## orthorhombic ordered ScSe$_{0.8}$S$_{0.2}$ in Immm, neutral Se vacancy ($\mathrm{V_{Se}}$) (site 2 of 2), pure-element reservoirs, 30-atom supercell
DFT-PBEsol results
formation energy: 3.58 eV

## tetragonal Pd$_{3}$Al intermetallic in P4/mbm, neutral Al vacancy ($\mathrm{V_{Al}}$), Pd-rich case, periodic cell with 32 atoms
DFT-PBEsol results
formation energy: 1.41 eV

## hexagonal francium manganese bromide FrMnBr$_{3}$ in P6$_{3}$/mmc, neutral Mn self-interstitial ($\mathrm{Mn_{i}}$), pure-element reservoirs, 30-atom supercell
DFT-r2SCAN results
remark: not the ground state
formation energy: 3.39 eV

## rhombohedral MoS$_{7}$SeTa$_{3}$ in R3m, neutral interstitial N ($\mathrm{N_{i}}$), pure-element reservoirs, 36-atom supercell
r2SCAN+D3(BJ) results
formation energy: 1.49 eV

## cubic strontium tantalum oxide Sr$_{3}$Ta$_{4}$O$_{12}$ in Im$\bar{3}$, neutral Sr vacancy ($\mathrm{V_{Sr}}$), pure-element reservoirs, 38-atom supercell
SevenNet-0 (machine-learned potential) results
remark: doubtful
formation energy: 1.91 eV

## monoclinic ordered In$_{0.5}$Ga$_{0.5}$As$_{0.25}$Sb$_{0.75}$ in Pm, neutral As self-interstitial ($\mathrm{As_{i}}$), pure-element reservoirs, 32-atom supercell
DFT (LDA) results
remark: doubtful: it includes the strain energy of another functional's geometry
formation energy: 1.16 eV

## CaPdGa11 in P-1, neutral Ga vacancy (12-fold site), 26-atom cell, from the pure elements
WC results
remark: doubtful: it includes the strain energy of another functional's geometry
formation energy: 0.17 eV

## PtSeTe in P3m1, neutral Te vacancy, 27-atom cell, from the pure elements
r2SCAN+rVV10 results
formation energy: 2.28 eV

## orthorhombic CuGe$_{2}$P$_{3}$ in Imm2, neutral interstitial O ($\mathrm{O_{i}}$), pure-element reservoirs, 30-atom supercell
MACE-MPA-0 (machine-learned potential) results
formation energy: -1.36 eV

## tetragonal strontium palladium tin arsenide Sr$_{2}$Pd$_{4}$Sn$_{3}$As in P$\bar{4}$m2, neutral Sn vacancy ($\mathrm{V_{Sn}}$) (5-fold site), pure-element reservoirs, 30-atom supercell
DFT-r2SCAN results
remark: doubtful
formation energy: 2.04 eV

## RbKAuSb in Ama2, neutral H interstitial, 32-atom cell, from the pure elements
DFT-PBEsol results
formation energy: 1.04 eV

## rhombohedral Bi$_{3}$SiTe$_{4}$Y$_{8}$ in R$\bar{3}$m, neutral Y vacancy ($\mathrm{V_{Y}}$) (next to 3 Bi and 3 Te), pure-element reservoirs, 32-atom supercell
DFT-PBEsol results
formation energy: 1.91 eV